Calculated properties

formula & symmetry & case & theory & result \\
\hline
LaMnPb & P4/nmm & - & r2SCAN meta-GGA & E_f -0.5 eV per atom \\
CaFeF5 & C2/c & - & r2SCAN+U+rVV10 & E_f -3.3 eV per atom \\
KPd₃TlS₂ & R-3m & - & r2SCAN meta-GGA & E_f -0.6 eV per atom \\
beta-In2Se3 & R-3m & - & r2SCAN+rVV10 & net magnetic moment μ 0.0 μB per atom \\
NaLi₂GaP₂ & P-4m2 & - & HSE06 hybrid DFT & calculated E_g^dir 1.61 eV \\
FeCrI2F2 & I4122 & transition: Néel & r2SCAN+U fit to orders & Weiss temperature θ from a fit to spin-configuration energies -26 K; magnon bandwidth from energy mapping 12 meV; spin-wave speed c from a spin model fitted to the energies of magnetic orderings 3.6 km s⁻¹ \\
Ga₃IrSe₃ & R3m & - & HSE06 hybrid DFT & calculated E_g^dir 1.94 eV \\
MgPtO₃ & R-3 & - & PBEsol, Reuss's bound at 300 K & PBEsol Reuss bulk modulus K_R at room temperature 159 GPa \\
Na₂NpF₆ & P321 & - & r2SCAN+rVV10 & E_f -3.6 eV per atom \\
YBe₄AlO₇ & F-43m & - & GGA-PBE & E_f -2.9 eV per atom \\
KLaCu₂As₂ & P-3m1 & - & DFT-LDA & net magnetic moment μ 0.0 μB per atom \\
YFe2Rh3Sb3 & Imm2 & transition: Curie & PBE force theorem, mean field & mean-field Curie temperature from the magnetic force theorem 790 K \\
Li2MgO2 & Fdd2 & - & r2SCANh & atomic volume 10 Å^3/atom \\
Li8SnO6 & R-3 & - & GGA-PBE & E_f -1.9 eV per atom \\
TaNiAl & Cmcm & no spin & r2SCAN+rVV10 & E_f -0.5 eV per atom \\
Hg3SeS2 & C2 & - & r2SCAN+rVV10 & atomic volume 25 Å^3/atom \\
VP₂O₇ & P-1 & - & GGA-PBE & maximum local moment m_max 0.75 Bohr magnetons; magnetization 0.09 T; ferromagnetic stabilization energy relative to the lowest competing magnetic order 0.0 meV per magnetic atom \\
HgMo₃Te₃ & P6₃/m & - & r2SCAN meta-GGA & maximum local moment m_max 0.04 Bohr magnetons; magnetization 0.02 T; absolute value of the spin polarization at E_F 13 % \\
SrCrO₂ & P4/mmm & - & HSE06 hybrid DFT & E_f -2.4 eV per atom \\
Ag₂PdCl₆ & Pnnm & - & r2SCAN meta-GGA & net magnetic moment μ 0.0 μB per atom \\
Hg3(BO3)2 & R-3c & - & PBE0 & calculated E_g^dir 5.25 eV; ρ 7.17 g/cc; energy relative to competing phases -28 meV/atom \\
GdZnSi & I-4m2 & - & r2SCAN meta-GGA & ρ 6.95 g/cc; energy relative to competing phases 36 meV/atom; cohesion energy 4.04 eV per atom; electronic density of states at the Fermi level N(E_F) 0.40 per eV per atom \\
zinc gallium selenide & P-42m & - & r2SCAN+rVV10 & net magnetic moment μ 0.0 μB per atom \\
La₂MgFeO₆ & P2₁/c & - & GGA-PBE & E_f -2.6 eV per atom \\